ordered In0.25Al0.75 (Pmmm, No. 47) | PBE | density of states N(E) averaged over approximately EF ± 0.2 eV 0.418 states/eV per atom
TiWRh2 (P4/mmm, No. 123) | r2SCAN | density of states N(E) averaged over approximately EF ± 0.2 eV 0.783 states/eV per atom | mean Fermi speed 4.210 10⁵ m/s
Ag2F(11-20) (P-3m1, No. 164), 7.2 Å thick | PBEsol | density of states N(E) averaged over approximately EF ± 0.2 eV 0.137 states/eV per atom
TiW2(001) (Fmmm, No. 69), 13.3 Å thick | PBEsol | density of states N(E) averaged over approximately EF ± 0.2 eV 1.018 states/eV per atom
fcc Sn(110), 8.4 Å thick | r2SCAN | density of states N(E) averaged over approximately EF ± 0.2 eV 0.613 states/eV per atom
tetragonal CsO2 (I4/mmm), (100) surface, 6.7 Å film | PBE | density of states N(E) averaged over approximately EF ± 0.2 eV 2.325 states/eV per atom
Nb2CN(100) (C2/m, No. 12), 20.0 Å thick | RPBE | density of states N(E) averaged over approximately EF ± 0.2 eV 0.378 states/eV per atom
ZrTaS4 (P2/m, No. 10), ultrathin sheet, 2 monolayers | PBE | density of states N(E) averaged over approximately EF ± 0.2 eV 0.355 states/eV per atom
TaSi2C3 (P3m1), (11-20) surface, 4.7 Å film | LDA | density of states N(E) averaged over approximately EF ± 0.2 eV 0.287 states/eV per atom
Pt2GeSi, (100) film, about 8 Å thick ({110} on the underlying tetragonal axes), with Ti for the outermost Ge | r2SCAN | density of states N(E) averaged over approximately EF ± 0.2 eV 0.466 states/eV per atom
CaN2(100) (I4/mmm, No. 139), 10.6 Å thick | PBEsol | density of states N(E) averaged over approximately EF ± 0.2 eV 0.445 states/eV per atom
CaBi2, (001)-oriented slab, around 9 angstroms thick, outermost calcium swapped out for strontium | r2SCAN (remark: doubtful) | density of states N(E) averaged over approximately EF ± 0.2 eV 0.401 states/eV per atom
rock-salt AlAs(001) (Fm-3m, No. 225), 7.9 Å thick | PBEsol+SOC | density of states N(E) averaged over approximately EF ± 0.2 eV 0.534 states/eV per atom
Fe2Co5, (100)-oriented slab, roughly 8 Å in thickness, a {310} face of the cubic parent, outermost iron substituted with manganese | PBE | density of states N(E) averaged over approximately EF ± 0.2 eV 1.112 states/eV per atom | near-EF spin polarization -66.84 % | maximum local spin moment 3.660 Bohr magnetons
CrB4 (Immm), (110) surface, 7.3 Å film | PBEsol | density of states N(E) averaged over approximately EF ± 0.2 eV 0.389 states/eV per atom
CoAl7 (C2/m, No. 12) | PBEsol | density of states N(E) averaged over approximately EF ± 0.2 eV 0.462 states/eV per atom
Si2CGe (Pmn21), (110) surface, 9.2 Å film | revPBE | density of states N(E) averaged over approximately EF ± 0.2 eV 0.230 states/eV per atom
ordered TiGe0.5Si1.5(100) (C2, No. 5), 4.2 Å thick | LDA | density of states N(E) averaged over approximately EF ± 0.2 eV 0.679 states/eV per atom
LuGa3(111) (Pm-3m, No. 221), 12.0 Å thick | SCAN | density of states N(E) averaged over approximately EF ± 0.2 eV 0.345 states/eV per atom
B31 NiSi(001), 11.0 Å thick | vdW-DF-cx | density of states N(E) averaged over approximately EF ± 0.2 eV 0.377 states/eV per atom
HfTaB2(110) (P4/mmm, No. 123), 4.7 Å thick | LDA | density of states N(E) averaged over approximately EF ± 0.2 eV 0.555 states/eV per atom
PdAuSn8(100) (C222, No. 21), 9.9 Å thick | PBE | density of states N(E) averaged over approximately EF ± 0.2 eV 0.472 states/eV per atom
Sr (Im-3m, No. 229) | LDA | density of states N(E) averaged over approximately EF ± 0.2 eV 1.072 states/eV per atom
TaW, (100)-oriented slab, around 8 angstroms thick, outermost tantalum swapped out for vanadium | PBE | density of states N(E) averaged over approximately EF ± 0.2 eV 1.163 states/eV per atom | near-EF spin polarization 25.36 % | maximum local spin moment 1.297 Bohr magnetons